Simulation summary

We ran rev-vdW-DF2 on OOH adsorbed on Ru(0001) precovered with 5.9 C2H5 per nm² (1.02 nm² cell) (remark: this method missed its lab check on clean surfaces; an adsorbed state may be short-lived) and found that its formation energy (against H2O(g) and H2(g)) is 3.34 eV.
When CH2C(C)OH adsorbed on Ir(100) is calculated with RPBE//rev-vdW-DF2 (remark: the same calculation in rev-vdW-DF2 missed its lab check), the formation energy (against CH4(g), H2O(g) and H2(g)) is 3.95 eV.
We ran HSE06 hybrid DFT on P_In near the interface of pseudomorphic In$_{0.5}$Ga$_{0.5}$As on InP(001) (3.8 Å into the InP from interface 1, at a site bonded to 4 P, Fermi level at the VBM of In0.5Ga0.5As, against black P and tetragonal In) (remark: one site in one model; a hybrid's energy for a metal is a doubtful reference; not checked against measurements) and found that its formation energy (charge +2) is 1.79 eV, its formation energy (charge +1) is 2.22 eV, its formation energy (charge 0) is 2.76 eV and its formation energy (charge -1) is 4.02 eV.
We ran optB88-vdW//rev-vdW-DF2 on adsorbed H atom on RuAl(110) with mixed Al–Ru termination (remark: the same calculation in rev-vdW-DF2 missed its lab check) and found that its formation energy (against H2(g)) is -0.60 eV.
We ran r2SCAN meta-GGA on the C_Si defect near the SiO$_2$/4H-SiC interface, polar-face model 3 (4.1 Å into the amorphous SiO2 from interface 1, the Si face, (0001), of 4H-SiC against SiO2, at a site bonded to 4 O, Fermi level at the VBM of 4H-SiC, against graphite and Si) (remark: one site in one model; includes a wider rearrangement of the stack; not checked against measurements) and found that its formation energy (charge 0) is 5.78 eV.
We ran HISS on H_i at the Si$_3$N$_4$/Al$_{0.25}$Ga$_{0.75}$N interface for both polarities of Al$_{0.25}$Ga$_{0.75}$N (0.1 Å into the amorphous Si3N4 from interface 2, the N face, (000-1), of Al0.25Ga0.75N against Si3N4, bonded to 1 N at charge +1, bonded to 1 Si at charge -1, Fermi level at the VBM of Al0.25Ga0.75N, against H2 molecules) (remark: one site in one model; the H stays a proton, with its electrons on the stack's own atoms; not checked against measurements) and found that its formation energy (charge 0) is 1.54 eV.
We ran r²SCAN+rVV10//rev-vdW-DF2 on Ni(CH3CH(CH2)NCHCHNCH(CH3)CH3)(iPr-dad) adsorbed on Al-terminated NiAl(100) (iPr-dad: 1,4-diisopropyl-1,4-diazabutadiene) (remark: the same calculation in rev-vdW-DF2 missed its lab check) and found that its formation energy (against Ni(s), CH4(g), NH3(g) and H2(g)) is 11.14 eV.
When interstitial oxygen in amorphous indium zinc oxide (In:Zn = 1:2) (site mean, E$_F$ set to the CBM, μ = ½E(O$_2$)) is calculated with r2SCAN meta-GGA (remark: a learned potential made the glass; not checked against measurements, and a related check on crystals missed), the formation energy (charge -2) is -0.53 eV.
When cyclo[CCHCHCHCHCH] adsorbed on Rh(100) is calculated with optB88-vdW//rev-vdW-DF2 (remark: the same calculation in rev-vdW-DF2 missed its lab check), the formation energy (against CH4(g) and H2(g)) is 4.97 eV.
When Cu(CH3N(CH3)CH2C(CH3)O)(dmap) adsorbed on Al/Cu-terminated η2-CuAl(001) (axes b < c < a) (dmap: 1-dimethylamino-2-propoxide) is calculated with r²SCAN+rVV10//rev-vdW-DF2 (remark: the same calculation in rev-vdW-DF2 missed its lab check), the formation energy (against Cu(s), CH4(g), H2O(g), NH3(g) and H2(g)) is 7.32 eV.
When a Ge vacancy near the interface of GeO2 on Ge(001) (0.9 Å into the Ge from interface 1, at a site bonded to 2 Ge + 2 O, Fermi level at the VBM of Ge, against Ge) is calculated with HSE06 hybrid DFT (remark: one site in one model; the defect moves or rebonds away from this site; includes a wider rearrangement of the stack; not converged with the cell's size; not checked against measurements), the formation energy (charge 0) is 1.28 eV.
When interstitial hydrogen near the interface between Al$_2$O$_3$ and Si(001) (0.0 Å into the amorphous Al2O3 from interface 2, the lower (001) face of Si against Al2O3, bonded to 1 Si at charge +1, bonded to 1 Si at charge -1, Fermi level at the VBM of Si, against H2 molecules) is calculated with HSE06 hybrid DFT (remark: one site in one model; not checked against measurements), the formation energy (charge +1) is 0.33 eV and the formation energy (charge -1) is 0.78 eV.